Calculated properties

With Meep, on r²SCAN with the gap of HSE06, we obtain for Sb₃AsO₆ [P2₁] a polarization contrast ratio of the wire grid at a wavelength of 193 nm of 31.5 dB and a TM transmittance of the wire grid at 193 nm of 31 %.